Computed values

At the transition-state theory with Eckart tunneling on ωB97M-V//ωB97X-D3(BJ) level, H + Hf(CH3O)4 → H2 + Hf(CH3O)3(HCHO) (abstraction, gas phase) (remark: not checked against measurements) shows a log10 of the reaction efficiency k/k_coll at 100 °C in the high-pressure limit of -3.8, a log10 of the reaction efficiency k/k_coll at 200 °C in the high-pressure limit of -3.3, a log10 of the reaction efficiency k/k_coll at 300 °C in the high-pressure limit of -2.9 and a log10 of the reaction efficiency k/k_coll at 400 °C in the high-pressure limit of -2.6.